Within DFT (PBEsol), the (10-10) surface plane of fully lithiated graphite (LiC6) (d_slab = 7.5 Å) is found to have a near-Fermi-level density of states (DOS, window half-width ≈ 0.2 eV) of 0.312 states/eV per atom.

Mo1 Nb1 Se4 (Pmma) was studied in DFT-LDA, where its calculated energy gap equals 0.00 eV.